DFT results

Crystal & System & Theory & Remark & Result \\
\hline
Ti-doped monoclinic Hf0.5Zr0.5O2 (P21/c) with 18.8% of cation sites substituted & fully relaxed Hf13Zr13Ti6O64 supercell, one special quasi-random structure & HSE06 & - & mean strain-clamped static permittivity, electronic plus ionic 21.6; lowest principal clamped static permittivity ε^S 16.6; intermediate principal static dielectric constant (strain-clamped) 21.7; largest principal static εr at constant strain 26.4 \\
bare W(110) slab & reaction Hf(NMe2)4 → C8H23HfN4* + H* (by C-H scission; Hf(NMe2)4 = tetrakis(dimethylamido)hafnium) at a full inhibitor layer of (dimethylamino)trimethylsilane (bound by SiMe3(NMe2) → SiC5H14N* + ½ H2; 2.0 per nm²), less one molecule per cell,, cell footprint 1.48 nm² & r²SCAN+rVV10 & an unconfirmed saddle & qB(reacting W, TS) from Bader charge analysis 0.18 e; qB(reacting C, TS) from Bader charge analysis 0.11 e; qB(reacting H, TS) from Bader charge analysis -0.14 e \\
gas-phase oxidative addition of SiH4 to Ru(tmm)(CO)2 to give RuH(SiH3)(tmm)(CO)2 & tmm: trimethylenemethane & ωB97M-V//ωB97X-D3(BJ) & this method missed its lab check on transition metals' reaction enthalpies; a species has a lower, rearranged form; the bond is only partly broken in the product & ΔrH(298 K) -100.3 kJ/mol; Gibbs free energy of reaction at 100 °C and 1 bar -46.2 kJ/mol; Gibbs free energy of reaction at 200 °C and 1 bar -31.2 kJ/mol; Gibbs free energy of reaction at 300 °C and 1 bar -16.3 kJ/mol; Gibbs free energy of reaction at 400 °C and 1 bar -1.5 kJ/mol \\
D022 Al3Nb(112) / 4 atomic planes of hcp Ru(0001) / D022 Al3Nb(112) junction & layers named in order from the bottom, domain matching 3:13:3 in surface cells, strain within 2.7%, close-packed rows offset in azimuth by 19° then 19° relative to the preceding layer, two leads crystallographically aligned & r²SCAN + Landauer transport & this method missed its lab check on sharp joins of pure metals; an idealized interface; sensitive to the cell, as the crystal has few channels & resistance-area product 10.1 fΩ m²; ⟨R⟩, average electron reflection probability 49.5 %; conductance per area from the Landauer formula 0.04908 ×10¹⁵ S/m² \\
a-Al2O3 on (-201)-oriented β-Ga2O3 & Ga atom (bonded to 4 O at 1.77 to 2.08 Å; 5.0 Å from the defect's centre; 0.2 Å into the β-Ga2O3 from the interface) at an O vacancy with added H (charge +3; 4.6 Å into the β-Ga2O3 from the interface) in a stack & PBEsol ΔSCF on HSE06 geometries & atoms' shifts narrowly missed their lab check; one small model of the interface; the glass has partly ordered; includes a wider rearrangement of the stack; atoms move off their sites; the passivant doesn't stay bonded at the defect & XPS binding-energy shift of Ga 2p from the same atom's defect-free value 1.12 eV; Ga 2p chemical shift due to initial-state effects, relative to the same atom in the defect-free system 1.19 eV; screening part of the defect-induced Ga 2p core-level shift (same atom, with vs. without the defect) -0.07 eV \\
β-Si3N4(0001) with 6.0 NH2 and 6.0 NH per nm² & etch step (*N)2(*NH)Si(CH3) + H2O(g) → (*N)2Si(CH3)(OH)···*NH2 (H2O adding across the Si-N back bond (to *NH)), 1.50 nm² cell & HSE06-D3(BJ)//r²SCAN+rVV10 with a ωB97M-V cluster correction & not checked against measurements & binding energy of the reactant to the surface (negative if bound) -0.48 eV; product energy relative to the separated reactants 1.16 eV \\
bimolecular gas-phase exchange SiH2Cl2 + Al(C2H5)3 → SiHCl2CH2CH3 + AlH(C2H5)2 & - & transition-state theory with Eckart tunneling on r²SCAN-D4//ωB97X-D3(BJ) & not checked against measurements & log₁₀[k∞(100 °C)/(cm³ molec⁻¹ s⁻¹)] -22.8; log₁₀[k∞(200 °C)/(cm³ molec⁻¹ s⁻¹)] -21.4; log₁₀[k∞(300 °C)/(cm³ molec⁻¹ s⁻¹)] -20.4; log₁₀[k∞(400 °C)/(cm³ molec⁻¹ s⁻¹)] -19.6 \\
the aqueous equilibrium [Bi(H2O)8]³⁺ + C4H4O6²⁻ ⇌ [Bi(C4H4O6)(H2O)5]⁺ + 3 H2O & ligand, in any protonation state: L-tartrate & PBE0-D3(BJ)/SMD//B3LYP-D4 with no outer waters & the same calculation in ωB97M-V/SMD missed its lab check; the method's mean absolute error on like measurements is 8.8 log units & log10 K_assoc at T = 25 °C 17.1 \\
gas-phase reaction GeI4 + HF → GeFI3 + HI & - & PBE0-D3(BJ) & not checked against measurements; the barrier from the reactants' complex may be much higher & enthalpy of activation at 298 K (one step, relative to separated reactants) 118.9 kJ/mol; activation entropy ΔS‡ at 298 K and 1 bar, elementary step, referenced to the isolated reactants -127 J/(mol K) \\
single gas-phase pair of neutral Ir and Pb atoms & screened-to-unscreened ratio of the internuclear potential, for the lowest state found & scalar-relativistic r²SCAN & not checked against measurements & interatomic screening function at 0.45 Å separation 0.0407; interatomic screening function at 0.5 Å separation 0.0314; interatomic screening function at 0.6 Å separation 0.0197; interatomic screening function at 0.7 Å separation 0.0129; interatomic screening function at 0.8 Å separation 0.00866; interatomic screening function at 0.9 Å separation 0.00592 \\
rutile modification of TiO2 & (110) thin film, -0.5% in-plane biaxial strain, Imma symmetry & r²SCAN+rVV10 & not checked against measurements; its symmetry isn't settled & VBM O fraction 0.97; CBM Ti fraction 0.96 \\
reaction CHOH* → CH* + OH* on Si-terminated PtSi(011) (axes b < a < c) & - & harmonic transition-state theory on rev-vdW-DF2 & this method missed its lab check on barriers; the surface itself rearranges & log10(k_rev/s⁻¹) at 300 °C, per site at unit coverages -2.9 \\